Simulation summary

compound, case, method, mean bond length from Mo to the ligand's O on N [Å], average molybdenum–water bond length [Å], number of hydrogen bonds accepted from the solute by outer-shell water molecules, number of hydrogen bonds accepted from outer-sphere water molecules
[Mo(NH2OH)(H2O)5]³⁺(aq), "octahedral, quartet, ligand bound by 1 O on N, protonated at amine N; ligand, in any protonation state: hydroxylamine", B3LYP-D4/C-PCM with 12 explicit outer waters, 2.065, 2.150, 11, 1